Calculated properties

1. amorphous InGaZnO4 (a-InGaZnO4), Zn atom (bonded to 5 O; 3.42 Å from the defect) at interstitial H (charge -1; as H on metal; nearest metals Zn at 1.7 Å, Zn at 1.7 Å, Ga at 2.8 Å, Zn at 3.4 Å and Ga at 3.5 Å): DFT (r2SCAN) (remark: not checked against measurements; a learned potential made the glass; usually not the lowest form at this charge; includes a lasting rearrangement of the glass; without the cell's charged background, about 0.2 eV higher per unit of positive charge; with the core hole its sign may differ) initial-state Zn 1s core-level binding energy shift relative to the Zn average in the defect-free film 0.03 eV, initial-state ΔBE(Zn 1s) vs. the same atom without the defect 0.06 eV